| Formula | Space group | System | Method | Remark | me* [m0] | experimental value |
|---|---|---|---|---|---|---|
| B2PSb | R3m | - | PBE+D3 | - | 0.31 | - |
| Ba4Se3O | Pm-3m | - | GGA-PBE | - | 0.43 | - |
| cubic Li3Sb | - | applied [001]–[110] shear of +3.6% | LDA (VWN) | doubtful: differences from other cells or methods may come from unequal k-meshes, smearings or other settings | 0.37 | - |
| CO2-V | - | - | GGA-PBEsol | - | 1.04 | - |
| wurtzite MgS | - | - | DFT-LDA | - | 0.24 | - |
| antifluorite Li2S | - | (111) biaxial strain, ε = -2.4% | GLLB-SC | - | 0.41 | - |
| ZnMgO2 | P3m1 | - | GGA-PBEsol | - | 0.24 | - |
| ZnGeN2 | R-3m | - | PBE+U | - | 0.35 | - |
| diamond (C) | - | (001) biaxial strain, ε = +1% | GFN1-xTB (tight binding) | - | 0.38 | unstrained C (diamond, Fd-3m): electron mass = 0.386 m_e (single crystal, conductivity, time-resolved cyclotron resonance) |
| ZnBeS2 | P-4m2 | - | SCAN | - | 0.41 | - |
| GaAlN2 | P3m1 | +1% biaxial strain in the (11-20) plane | r2SCAN meta-GGA | - | 0.24 | - |
| HfPtSi | F-43m | +2.4% biaxial strain in the (001) plane, other dimensions held | AM05+SOC | doubtful | 1.12 | - |